r²SCAN+rVV10 predicts that Li$_2$Se$_4$SiZn (space group I-42m, tetragonal) has an E$_f$ of -0.95 eV/atom. DFT (r2SCAN) predicts that CaIn2O4 (space group Pnma) has an E$_f$ of -2.26 eV/atom. DFT (r2SCAN) predicts that Ge$_2$NiPt (space group P2$_1$/m, monoclinic) has an E$_f$ of -0.38 eV/atom. DFT (r2SCAN) predicts that C$_3$Hf$_2$Ta$_2$ (space group R-3m, rhombohedral) has an E$_f$ of -0.92 eV/atom. r²SCAN+rVV10 gives imiterite (Ag2HgS2) (space group P21/c) an E$_f$ of -0.17 eV/atom. DFT (r2SCAN) predicts that AgIn$_5$Se$_8$ (space group P-42m, tetragonal) has an E$_f$ of -0.65 eV/atom. DFT (r2SCAN) predicts that Nb$_4$Ni$_4$Si$_7$ (space group I4/mmm, tetragonal) has an E$_f$ of -0.65 eV/atom. DFT (r2SCAN) gives BiScSe (space group P4/nmm, tetragonal) an E$_f$ of -1.17 eV/atom. DFT (r2SCAN) predicts that B$_2$CPu (space group R-3m, rhombohedral) has an E$_f$ of -0.52 eV/atom. r²SCAN0 predicts that Sr2Si3O8 (space group P21/c) has an E$_f$ of -3.25 eV/atom. DFT (r2SCAN) gives AuOZr$_3$ (space group Cmcm, orthorhombic) an E$_f$ of -1.45 eV/atom. r²SCAN+rVV10 predicts that In$_2$CuAsSe$_2$ (space group I$\bar{4}$m2) has an E$_f$ of -0.47 eV/atom. DFT (r2SCAN) predicts that Ca10(PO4)6Se (space group P-3) has an E$_f$ of -3.12 eV/atom. DFT (r2SCAN) gives Sc3MoN4 (space group P-1) an E$_f$ of -1.79 eV/atom. hybrid DFT (HSE06) gives Cs2AgYBr6 (space group Fm-3m) an E$_f$ of -1.77 eV/atom. DFT (r2SCAN) gives MgO$_4$Zn$_3$ (space group P-43m, cubic) an E$_f$ of -1.94 eV/atom. DFT (r2SCAN) predicts that Ca$_2$PRh$_3$ (space group R-3m, rhombohedral) has an E$_f$ of -0.79 eV/atom. DFT (r2SCAN) gives Ga$_2$GeS (space group I-42d, tetragonal) an E$_f$ of -0.38 eV/atom. r²SCAN+rVV10 predicts that AlHNaP (space group P6$_3$mc, hexagonal) has an E$_f$ of -0.58 eV/atom. DFT (r2SCAN) predicts that EuIrSi$_3$ (space group I4mm, tetragonal) has an E$_f$ of -0.77 eV/atom. hybrid DFT (HSE06) predicts that BaAu2Se2 (space group I41/amd) has an E$_f$ of -1.02 eV/atom. Experiment gives NbC (Fm-3m) a formation enthalpy of -140.4 kJ/mol (298 K). DFT (r2SCAN) predicts that rock-salt niobium(IV) carbide has an E$_f$ of -0.64 eV/atom. DFT (r2SCAN) predicts that YFe2B2 (space group I4/mmm) has an E$_f$ of -0.34 eV/atom. DFT (r2SCAN) predicts that HfN$_5$Y$_4$ (space group I4, tetragonal) has an E$_f$ of -1.97 eV/atom. DFT (r2SCAN) predicts that Al$_2$CaGe$_2$ (space group P-3m1, trigonal) has an E$_f$ of -0.48 eV/atom. As measured, CaAl2O4 (orthorhombic) has a formation enthalpy of -2326 kJ/mol. DFT (r2SCAN) predicts that CF-type calcium monoaluminate has an E$_f$ of -3.29 eV/atom. DFT (r2SCAN) gives Nd$_3$OZn (space group I4/mcm, tetragonal) (non-spin-polarized) an E$_f$ of -1.35 eV/atom. DFT (r2SCAN) predicts that Ca$_6$O$_8$Ti (space group Fm-3m, cubic) has an E$_f$ of -3.28 eV/atom. DFT (r2SCAN) predicts that NaNbS$_2$ (space group P6$_3$/mmc, hexagonal) has an E$_f$ of -1.44 eV/atom. DFT (r2SCAN) predicts that ZnAlAsSe (space group R3m) has an E$_f$ of -0.74 eV/atom. hybrid DFT (HSE06) predicts that Fe9O10 (space group P-1) has an E$_f$ of -1.57 eV/atom. PBE0 gives Al$_6$Ca$_2$O$_{11}$ (space group Pnnm, orthorhombic) an E$_f$ of -3.17 eV/atom.